DFT results

PET-MAD-S 1.6 (machine-learned potential) predicts that ScMo5 (space group P4/mmm) has a Voigt–Reuss–Hill shear modulus of 90.61 GPa, a Hill Young's modulus E_H of 230.9 GPa, a c11 of 327.3 GPa, a c12 of 100.4 GPa, a c13 of 95.83 GPa and a c33 of 295.5 GPa. BEEF-vdW predicts that Pt₃TeSSe₄ (space group Cm, #8) (remark: doubtful: it relaxed to a cell whose proportions differ from the given one's by over 8%) has a volume of 25 Å3/atom.